vdW-DF2 predicts that AlS in R-3m has a mean atomic volume of 23.9 Å3/atom.

PBEsol gives GeNi$_{6}$Si$_{2}$ in #189 an elastic constant C$_{33}$ of 203.4 GPa, an elastic constant C$_{44}$ of 103.1 GPa, a Poisson's ratio (Voigt–Reuss–Hill average) of 0.341, a polycrystalline longitudinal elastic wave velocity v$_{l}$ of 6.154 km/s, a speed of sound (shear waves, polycrystal) of 3.023 km/s and a Debye temperature from elastic constants of 454.8 K.

r²SCAN+D3(BJ) predicts that InSb$_{2}$ScSe$_{2}$Te$_{4}$ in #6 has an average distance from the Sc site to its 5 nearest neighbors of 2.818 Å.

MACE-MPA-0 (machine-learned potential) predicts that Nb$_{2}$Ni$_{3}$ in #71 (remark: without LO-TO splitting) has a highest optical phonon frequency at Γ of 201 1/cm.